DFT results

| Compound | Case | Method | Remark | Arrhenius activation energy of the reaction from the adsorbed state (250 °C) [eV] | Log10 of the rate constant of the reaction from the adsorbed state in s⁻¹ (250 °C) |
|---|---|---|---|---|---|
| amorphous SiO2 surface with an OH density of 4.1 nm⁻² | reaction Ru(acac)2(CO)2 → Ru(acac)2(CO)* + CO (Ru(acac)2(CO)2 = bis(acetylacetonato)dicarbonylruthenium) at a full inhibitor layer of acetic acid (bound by AcOH + OH* → C2H3O2* + H2O; 3.4 per nm²), A = 1.45 nm², P = 10 Pa | transition-state theory on rev-vdW-DF2//r²SCAN+rVV10 | not checked against measurements; an unconfirmed saddle; crowded by its periodic images; one patch of a glass that a learned potential made; the slab has a lower form; with estimated vibrations | 2.25 | -10.6 |